First-principles data

Pb3HfSiS7 (P-3) | r²SCAN+rVV10 | E_form -0.9 eV/atom